Rb2NaCuCl6 (rubidium sodium copper chloride) (#164)
functional: r2SCAN+rVV10
magnetic moment per atom: 0.0 μB per atom

intermetallic CaZn (#221)
functional: r2SCAN meta-GGA
magnetic moment per atom: 0.0 μB per atom

Y2GeIBr (#156)
functional: DFT (PBE)
magnetic moment per atom: 0.0 μB per atom

K2MgC4 (potassium magnesium carbide) (#224)
functional: r2SCAN meta-GGA
magnetic moment per atom: 0.0 μB per atom